At the PBEsol with a finer k-mesh on r²SCAN+rVV10 geometries level, a slab of hexagonal wurtzite Al0.67Sc0.33N(0001) in contact on both sides with the (0001) surface of short-circuited ruthenium electrodes (8 cation planes thick, ordered alloy with zigzag chains of the rarer cation, hcp Ru strained to fit the film, abrupt single-domain model, with 1/3 N added for each outermost cation at its top interface) (remark: not checked against measurements) shows an E_up − E_down per unit area of -1.10 J/m².
According to PBEsol ΔSCF on r²SCAN+rVV10 geometries, a surface Ni atom (bonded to H and 4 Si, and to B of the adsorbate; 0.2 Å above the adsorbate-free surface's top heavy atom) beside intact adsorbed BH3 on bare NiSi (010) substrate (Pnma axes, b < a, c) (surface coverage 0.89 nm⁻²) (remark: its lab check passed, but had no case like this; the thin slab distorts; the surface is metastable, as it has a lower form; its calibration, in a metal, may not carry over) has a BE(Ni 2p3/2) relative to the Fermi edge with single-line experimental calibration of 853.05 eV.